SnSe2, sheet, on the lattice of ZrSe2
functional: PET-OMat-S (machine-learned potential)
remark: without LO-TO splitting
ω_max(Γ): 259 cm-1

WMoSe4 (P-6m2), +2.4% biaxial strain in the (0001) plane, other dimensions held
functional: PBE+D3(BJ)
remark: without LO-TO splitting
ω_max(Γ): 341 cm-1